We ran r2SCAN+rVV10 on the reaction O-AlBr2* + H2O → O-AlBr(OH)* + HBr (co-reactant's ligand exchange; following O-H* + AlBr3 → O-AlBr2* + HBr; the grafted Al is bonded to one O and one OH of the surface) on α-cristobalite SiO₂(101) with a single-silanol density of 4.9 nm⁻² (1.63 nm² cell) (remark: the saddle covers only part of the step) and found that its change in the cell's outward dipole (at the transition state, from the surface before the step) is 0.02 e Å. When the reaction SiH4(g) + Cl* → SiH3* + HCl(g) (exchange with a surface group; the two bonds swap partners) at a surface Si atom on Cl-terminated Si(111) (1.15 nm² cell) is calculated with r2SCAN+rVV10, the change in the cell's outward dipole (at the transition state, from the surface before the step) is 0.13 e Å, the Hirshfeld charge of the reacting Cl atom (at the transition state) is -0.14 e, the Hirshfeld charge of the reacting H atom (at the transition state) is 0.00 e and the change in the cell's outward dipole (after the step, with any gaseous product gone, from the surface before the step) is 0.11 e Å.